First-principles data

According to rev-vdW-DF2, breakdown of RhCl(PF3)2* into RhCl(PF3)* and PF3* on an Rh(111) surface carrying a preadsorbed Cl layer of 6.4 atoms per nm² (in-plane cell area 1.57 nm²) (remark: this method missed its lab check on clean surfaces' barriers; the saddle has no imaginary mode on a rigid slab; any barrier to entering the layer is left out; the saddle is mainly another motion than the bond's breaking) has an energy of the activated complex relative to the reactant in the gas phase of -0.62 eV. At the optB88-vdW//rev-vdW-DF2 level, MoCl5* dissociation into MoCl4* and Cl* on the Si-terminated (112) surface of tetragonal MoSi2 with 7.3 preadsorbed H atoms per nm² (in-plane cell area 1.24 nm²) (remark: the same calculation in rev-vdW-DF2 missed its lab check on clean surfaces' barriers; the surface itself rearranges; the layer rearranges into a higher form than its reference, and a lower one may exist) shows an energy of the activated complex relative to the reactant in the gas phase of -1.85 eV. According to optB88-vdW//rev-vdW-DF2, the reaction MoCl4* → MoCl3* + Cl* on Mo(110) precovered with 23.2 B per nm² (1.12 nm² cell) (remark: the same calculation in rev-vdW-DF2 missed its lab check on clean surfaces' barriers; the barrier may be too low, as DFT didn't follow the whole path) has an energy of the activated complex relative to the reactant in the gas phase of -2.86 eV and a ΔΔE_TS (covered − clean, each vs. gas phase) of 2.61 eV. According to r2SCAN+rVV10//rev-vdW-DF2, H loss from HCHO* to give HCO* and H* on Si-terminated C49-TiSi2(021) (a axis shortest, b axis longest) (remark: the same calculation in rev-vdW-DF2 missed its lab check) has an energy of the activated complex relative to the reactant in the gas phase of -0.89 eV. At the RPBE//rev-vdW-DF2 level, SiHF3* dissociation to SiHF2* and F* on NiSi(010) with mixed Ni/Si termination (indexed with b < a < c) (remark: the saddle has no imaginary mode on a rigid slab) shows an energy of the activated complex relative to the reactant in the gas phase of 0.53 eV. According to RPBE//rev-vdW-DF2, the reaction SiH3Cl* → SiH2Cl* + H* on Si-terminated tetragonal WSi2(112) (remark: the saddle is mainly another motion than the bond's breaking) has an energy of the activated complex relative to the reactant in the gas phase of 0.46 eV. According to r2SCAN+rVV10//rev-vdW-DF2, the reaction RuCp2* → Ru(cyclo[CCHCHCHCH])(Cp)* + H* on Ru(0001) precovered with 7.5 NH per nm² (in-plane cell area 1.59 nm²) (remark: the same calculation in rev-vdW-DF2 missed its lab check on clean surfaces' barriers; any barrier to entering the layer is left out) has an energy of the activated complex relative to the reactant in the gas phase of -0.61 eV. According to r2SCAN+rVV10//rev-vdW-DF2, the surface step SiH3OC(CH3)(CHC(CH3)(O))* → acac* + SiH3* on the Co/Si-terminated CoSi(100) surface (acac: acetylacetonate) (remark: the same calculation in rev-vdW-DF2 missed its lab check; it probably has a faster way to split; the slab's lower magnetic state isn't used) has an energy of the activated complex relative to the reactant in the gas phase of -2.13 eV. According to RPBE//rev-vdW-DF2, the surface dissociation step AlH2(CH3)* + * → AlH(CH3)* + H* on Al/Ir-terminated IrAl(110) has an energy of the activated complex relative to the reactant in the gas phase of -3.16 eV. According to optB88-vdW//rev-vdW-DF2, the reaction AlH2(acac)* → AlH(acac)* + H* on Ir(111) (acac: acetylacetonate) (remark: the same calculation in rev-vdW-DF2 missed its lab check) has an energy of the activated complex relative to the reactant in the gas phase of -3.63 eV. According to r2SCAN+rVV10//rev-vdW-DF2, the reaction Cu(dmap)2* → Cu(dmap)* + dmap* on Al-terminated θ-CuAl2(001) precovered with 3.8 CH3 per nm² (1.83 nm² cell, dmap: 1-dimethylamino-2-propoxide) (remark: the same calculation in rev-vdW-DF2 missed its lab check on clean surfaces' barriers; the saddle has no imaginary mode on a rigid slab; the surface itself rearranges; the layer rearranges into a higher form than its reference, and a lower one may exist; the search may have missed a lower arrangement of the layer) has an energy of the activated complex relative to the reactant in the gas phase of -4.87 eV. At the RPBE//rev-vdW-DF2 level, the reaction Ni(iPr-amd)2* → Ni(CH3CH(CH3)NC(CH3)NC(CH3)CH3)(iPr-amd)* + H* on Al/Ni-terminated NiAl(110) precovered with 21.9 Ni per nm² (1.64 nm² cell, iPr-amd: N,N'-diisopropylacetamidinate) (remark: the barrier may be far too high, as the path may not begin at the reactant's lowest pose; the surface itself rearranges) shows an energy of the activated complex relative to the reactant in the gas phase of 1.17 eV.